First-principles data

quartz (silicon dioxide) in P3₂21, complex formed by a substitutional phosphorus impurity at the silicon site and a substitutional nitrogen impurity at the oxygen site, charge +1, spin 1/2, about C1 symmetry, nucleus: O with 1 P at 1.53 Å and 1 Si at 1.68 Å, 2.53 Å from the atom with the most spin by DFT-HSE06 -> net p spin on the atom (in its PAW sphere) 0.031 electrons
α-Al2O3 in R-3c, C on Al's site next to a vacancy of O, charge 0, spin 1/2, about C1 symmetry, nucleus: O with 1 C at 1.47 Å and 3 Al at 1.94 to 2.13 Å, 1.47 Å from the atom with the most spin by DFT-HSE06 (remark: this charge is never the stable one) -> net p spin on the atom (in its PAW sphere) 0.021 electrons